HSEsol predicts that PbBaSe2 (P4/mmm, no. 123) has a computed electronic band gap of 1.50 eV.